With LDA, we obtain for tetragonal ZrCoNiSi2 (space group I-4m2) a net magnetization of 0.09 μ_B/atom.
Calculations on the (11-20) surface of InAlSb2 (space group P3m1) (6.7 Å film) with WC yield an ionization potential of 5.02 eV.
Calculations on Bi substituting for Sn in SnSiO4 (space group Cmmm) (1 in 4) with GGA-PBEsol yield an a-axis lattice constant of 6.347 Å, a length of lattice vector b of 6.515 Å, a c of 2.994 Å, a mean dopant-site bond length (CN = 6) of 2.163 Å and a ΔV_atom/V_atom of 3.669 %.
Calculations on the (110) surface of La2CuSi (space group P4/mmm) (10.3 Å film) with LDA yield a DOS within ~0.2 eV of EF of 0.769 states/eV per atom.